TaN (P-6m2), WC-type structure, under a constant hydrostatic tension of 2 GPa, in shear on (0001) along [1-100], other stresses relaxed, stress and strain counted from the hydrostatic state by DFT-r2SCAN → distance between the Ta-N neighbours that the load stretches most (at 0% shear strain) 2.230 Å, distance between the Ta-N neighbours that the load stretches most (at 1.4% shear strain) 2.246 Å, distance between the Ta-N neighbours that the load stretches most (at 3.5% shear strain) 2.271 Å, distance between the Ta-N neighbours that the load stretches most (at 7% shear strain) 2.321 Å, distance between the Ta-N neighbours that the load stretches most (at 10.5% shear strain) 2.384 Å, distance between the Ta-N neighbours that the load stretches most (at 12.2% shear strain) 2.429 Å